DFT results

CCSD(T)//ωB97X-D3(BJ) predicts that gaseous MoH2Cl4 (name: tetrachlorodihydridomolybdenum) (remark: not checked against measurements; the neutral has a lower form) has a vertical ionization energy of 10.25 eV, an adiabatic ionization energy (the cation is in loosely held pieces) of 7.27 eV, a vertical electron affinity of 3.39 eV and an adiabatic electron affinity (the anion is rearranged) of 4.00 eV.

r²SCAN+rVV10 gives ZnMe2 adsorbed on bare NiSi(010), in the setting Pnma, whose b is the shortest axis (coverage 0.89 per nm², intact) (remark: not checked against measurements; the thin slab distorts; the surface is metastable, as it has a lower form; at best metastable, as a reacted form is lower in r2SCAN+rVV10) an adsorption energy (negative if bound) of -1.04 eV.

spin-polarized r²SCAN+rVV10 on geometries relaxed without spin predicts that a wurtzite Al0.67Sc0.33N(0001) capacitor with short-circuited Pt(111) electrodes (8 cation planes thick, ordered alloy with zigzag chains of the rarer cation, fcc Pt strained to fit the film, abrupt single-domain model, with 1/3 H added for each outermost cation at its top interface, polarized toward the top interface) (remark: not checked against measurements; includes any change in the interface's reconstruction) has an energy change from the stoichiometric interface (relative to H2 at 0 K, uncorrected) of -0.18 eV per H added.

DFT (r2SCAN) predicts that m-HfO2 (P21/c) with 12.5 cat.% Ce filling consecutive cation layers one by one along the polar phase's a axis (stress-free, Hf28Ce4O64 cell) (remark: not checked against measurements) has an energy relative to the polar Pca21 phase of -40.0 meV per formula unit.